Computed values

We ran PET-OMAD-S (machine-learned potential) on MgPd6Au [P4/mmm] ((110) biaxial strain, ε = +1.5%) and found that its strain energy is 5.332 meV atom⁻¹ and its average in-plane normal stress (+ tensile, − compressive) is 3.782 GPa.
When ordered Hf0.75Zr0.25O2 [Amm2] ((010) biaxial strain, ε = +1.5%) is calculated with DFT-PBEsol, the strain energy is 4.147 meV atom⁻¹ and the average in-plane normal stress (+ tensile, − compressive) is 4.253 GPa.
When ordered CdSe0.6Te0.4 [Imm2] (strained +3.38% in shear between [100] and [001]) is calculated with bond-order (force field), the strain energy is 2.528 meV atom⁻¹ and the τ_shear is 0.818 GPa.
We ran PET-OMat-S (machine-learned potential) on hexagonal Laves phase NbFe2 (strained +0.75% in shear between [0001] and [1-100]) and found that its strain energy is 0.144 meV atom⁻¹ and its τ_shear is 0.459 GPa.
When InN ((11-20) biaxial strain, ε = -3.6%) is calculated with MACE-MPA-0 (machine-learned potential), the strain energy is 24.03 meV atom⁻¹ and the average in-plane normal stress (+ tensile, − compressive) is -6.447 GPa.
We ran DFT-PBEsol on BiSb [P2/c] ((001) biaxial strain, ε = -1%) and found that its strain energy is 2.567 meV atom⁻¹ and its average in-plane normal stress (+ tensile, − compressive) is -1.309 GPa.
When Ba2FeNbO6 [P4/mmm] (+0.8% biaxial strain in the (001) plane) is calculated with CHGNet 0.3.0 (machine-learned potential), the strain energy is 1.414 meV atom⁻¹ and the average in-plane normal stress (+ tensile, − compressive) is 1.961 GPa.
We ran PET-OMat-S (machine-learned potential) on ordered PtGe0.5Si0.5 [Pmc21] ((001) biaxial strain, ε = +2%) and found that its strain energy is 5.316 meV atom⁻¹ and its average in-plane normal stress (+ tensile, − compressive) is 2.532 GPa.
When GeSbSe [Pnna] ((001) biaxial strain, ε = +0.75%) is calculated with PBE+D3(BJ), the strain energy is 0.561 meV atom⁻¹ and the average in-plane normal stress (+ tensile, − compressive) is 0.463 GPa.
We ran CHGNet 0.3.0 (machine-learned potential) on SrSnHfZrO6 [R3m] ((0001) biaxial strain, ε = -1%) and found that its strain energy is 1.402 meV atom⁻¹ and its average in-plane normal stress (+ tensile, − compressive) is -1.528 GPa.
When Ta2W3Ge5Si5 [Cm] (-3.6% uniaxial strain along [010]) is calculated with PET-OMAD-S (machine-learned potential), the strain energy is 22.56 meV atom⁻¹ and the uniaxial stress σ (positive in tension) is -14.31 GPa.
When Li2TaNbO6 [R3] (+0.75% biaxial strain in the (10-10) plane) is calculated with DFT-PBEsol, the strain energy is 0.380 meV atom⁻¹ and the average in-plane normal stress (+ tensile, − compressive) is 1.087 GPa.